First-principles data

formula; space group; theory; highest spin moment in any atom-centred sphere [μB]
AuCrSe2; R-3m; r2SCAN meta-GGA; 2.89
V2Pt; Fmmm; r2SCAN meta-GGA; 0.67
SrAgZnF6; C2/c; r2SCAN meta-GGA; 0.59
Zr5Mn4Pd; P4/mmm; r2SCAN meta-GGA; 3.72